Co6Ta7 (R-3m), 3 GPa / r²SCAN / a 4.915 Å / c-axis lattice parameter 25.94 Å / mass per unit volume 14.88 g/cm3 / average nearest-neighbor distance 2.529 Å / shortest bond length from Co to its first coordination sphere 2.400 Å / maximum distance from Co to its first-shell neighbors 2.993 Å